Q: What does ωB97M-V//r²SCAN+rVV10 give for (dimethylamino)trimethylsilane adsorbed on methylated a-SiO2 slab modeling SiOCH, bearing 2.8 Si-CH3 groups and 1.4 OH groups per nm² (lateral cell area: 1.45 nm²) (remark: not checked against measurements; one patch of a glass that a learned potential made; the slab may have a lower form)?
A: The molecular ΔE_ads (negative for binding) is -0.82 eV.

Q: What does r²SCAN+rVV10 give for bis(cyclopentadienyl)dimethylhafnium adsorbed on a full inhibitor layer of pyridine (bound by pyridine → pyridine*; 2.5 per nm²) on pristine Ru(0001) (lateral cell area: 1.57 nm²) (remark: not checked against measurements)?
A: The molecular ΔE_ads (negative for binding) is -0.81 eV.